Simulation summary

When the F + Cr system (two neutral atoms in free space) (in the lowest electronic state located) is calculated with scalar-relativistic r²SCAN, the highest occupied orbital energy (0.125 Å apart) is -5.10 eV, the highest occupied orbital energy (0.15 Å apart) is -4.98 eV, the highest occupied orbital energy (0.2 Å apart) is -3.46 eV, the highest occupied orbital energy (0.25 Å apart) is -3.18 eV, the highest occupied orbital energy (0.3 Å apart) is -3.38 eV and the highest occupied orbital energy (0.35 Å apart) is -3.73 eV. We ran r²SCAN-D4//ωB97X-D3(BJ) on the gas-phase dissociative ionization e⁻ + MoPhCl5 → MoPhCl4⁺ (rearranged) + Cl + 2 e⁻ (remark: not checked against measurements) and found that its thermochemical threshold energy at 0 K is 9.28 eV. We ran DFT-PBEsol on a single B adatom on Mo(110) (remark: not checked against measurements) and found that its adsorption energy from the free atom (negative if bound) is -6.585 eV. We ran B2GP-PLYP-D3(BJ)//ωB97X-D3(BJ) on the gas-phase dissociative electron attachment e⁻ + SiMe3(SMe) → SiMe3⁻ + SMe (remark: not checked against measurements) and found that its thermochemical threshold energy at 0 K is 3.04 eV. We ran ωB97M-V//ωB97X-D3(BJ) on the dissociative attachment process e + TeO2Br2 → Br⁻ + TeO2Br in the gas phase (remark: not checked against measurements) and found that its thermochemical threshold energy at 0 K is -1.61 eV. When a vacancy of Ga next to interstitial H in β-Ga2O3 [C2/m] (charge -1, spin 1/2, on the Ga site with 4 O at a mean 1.84 Å, about Cs symmetry) is calculated with PBEsol on HSE06 geometries, the net spin on all the Ga atoms is -0.01 electrons, the net spin on all the H atoms is 0.00 electrons and the net spin on all the O atoms is 1.01 electrons. When heavily phosphorus-doped 3C-SiC (F-43m, doping concentration 3.0×10²¹ cm⁻³, 6.25% Si-site substitution) (neutral dopants on a regular lattice, r2SCAN cell of the dopant-free crystal, SOC off) is calculated with LAK on r²SCAN geometries (remark: not checked against measurements), the Fermi level above the conduction band edge (undoped host with as many electrons in rigid bands) is 0.940 eV and the density of states at the Fermi level (undoped host with as many electrons in rigid bands) is 5.6e+21 per eV per cm³. When the gas-phase reaction SiF3(OEt) → SiF3(OH) + C2H4 is calculated with transition-state theory on ωB97M(2)//PBE0-D3(BJ) (remark: not checked against measurements), the log10 of the high-pressure rate constant in s⁻¹ (200 °C) is -13.8, the log10 of the high-pressure rate constant in s⁻¹ (300 °C) is -9.0 and the log10 of the high-pressure rate constant in s⁻¹ (400 °C) is -5.6.